[optB88-vdW//r2SCAN+rVV10] methylated amorphous SiO₂ as a model for SiOCH, with 2.8 Si–CH₃ nm⁻² and 1.4 OH nm⁻², reaction [C4H11O3Si]* + Ru(tmm)(CO)3 → [C4H11O3Si]Ru(tmm)(CO)2* + CO (Ru(tmm)(CO)3 = tricarbonyl(trimethylenemethane)ruthenium) at a full inhibitor layer of butyltrihydroxysilane (bound by Si(nBu)(OH)3 → SiC4H11O3* + H*; 2.8 per nm²), 1.45 nm² cell (remark: not checked against measurements; one patch of a glass that a learned potential made; the slab may have a lower form): adsorbed-product state energy with respect to the isolated reactants = 0.56 eV, reaction energy to the fully separated products, referenced to the separated reactants = 0.76 eV
[r2SCAN+rVV10//rev-vdW-DF2] reaction Ir(MeCp)(cod)* → Ir(cyclo[C(CH2)CHCHCHCH])(cod)* + H* on Ir(111), cod: 1,5-cyclooctadiene (remark: this method puts whole depositions too far uphill): surface reaction energy ΔE, each adsorbate in its own cell = -3.22 eV
[optB88-vdW//rev-vdW-DF2] reaction Mo((CH3)3CN)Cl* → MoCl* + (CH3)3CN* on Mo(110) (remark: this method puts whole depositions too far uphill): surface reaction energy ΔE, each adsorbate in its own cell = -0.14 eV
[optB88-vdW//rev-vdW-DF2] reaction AlH2(Cp)* → AlH2* + (Cp)* on Al/Rh-terminated RhAl(110) (remark: this method puts whole depositions too far uphill): surface reaction energy ΔE, each adsorbate in its own cell = 0.06 eV
[RPBE//rev-vdW-DF2] Cp(ads) + O(ads) → cyclo[CCHCHCHCH](ads) + OH(ads) on the Ru(101̄1) surface (remark: not checked against measurements): surface reaction energy ΔE, each adsorbate in its own cell = 0.64 eV
[HSE06-D3(BJ)//r2SCAN+rVV10] clean GaN (112̄0) facet, reaction Mg (adatom) + Ga (top layer) → Mg (top layer) + Ga (adatom) (an adatom's exchange into the top layer), 1.14 nm² cell (remark: not checked against measurements): reaction energy, E(products) − E(reactants) = -0.74 eV
[optB88-vdW//r2SCAN+rVV10] OH-terminated amorphous Al₂O₃ (7.2 OH nm⁻²), reaction [C2H3O2]* + WCl5 → Cl* + [C2H3O2]WCl4* at a full inhibitor layer of acetic acid (bound by AcOH + OH* → C2H3O2* + H2O; 5.4 per nm²), 1.11 nm² cell (remark: not checked against measurements; one patch of a glass that a learned potential made; other bonds change too; the reference layer relaxed to a lower form; the slab has a lower form): adsorbed-product state energy with respect to the isolated reactants = -0.43 eV
[r2SCAN+rVV10//rev-vdW-DF2] dissociation of adsorbed H₂O to adsorbed OH and H on Sc/Si-terminated ScSi(010) (unit cell with c < a < b) (remark: not checked against measurements): surface reaction energy ΔE, each adsorbate in its own cell = -1.40 eV
[rev-vdW-DF2] reaction Ti(Cp)* + H* → Ti* + CpH* on Si-terminated C54-TiSi2(111) (remark: this method puts whole depositions too far uphill): surface reaction energy ΔE, each adsorbate in its own cell = 2.13 eV
[HSE06-D3(BJ)//r2SCAN+rVV10] dimerized (100) face of Si₀.₅Ge₀.₅ (2×1 reconstruction, every dimer atom singly H-terminated), reaction Si-H* + Hf(NMe2)4 → Si-Hf(NMe2)3* + HNMe2 (Hf(NMe2)4 = tetrakis(dimethylamido)hafnium), 1.22 nm² cell (remark: not checked against measurements; one random arrangement of the alloy): adsorbed-product state energy with respect to the isolated reactants = -0.93 eV, reaction energy to the fully separated products, referenced to the separated reactants = -0.47 eV, desorption energy of the gaseous by-product = 0.46 eV
[rev-vdW-DF2] formation of surface-bound Nb(N(CH₃)₂)4 and N(CH₃)₂ fragments from adsorbed Nb(N(CH₃)₂)5 on the (101̄2) face of NbSi₂ terminated by Si atoms (remark: this method puts whole depositions too far uphill): surface reaction energy ΔE, each adsorbate in its own cell = -2.44 eV
[r2SCAN+rVV10//rev-vdW-DF2] the reaction NiI2* → NiI* + I* on Ni/Si-terminated NiSi(111) (remark: this method puts whole depositions too far uphill): surface reaction energy ΔE, each adsorbate in its own cell = -0.71 eV